Crystal & Space group & Theory & V–neighbour distance averaged over the 4 closest atoms [Å] & Nb–neighbour distance averaged over the 4 closest atoms [Å] \\
\hline
Ag6NbVO8 & C2 & DFT-PBEsol & 1.733 & 1.864 \\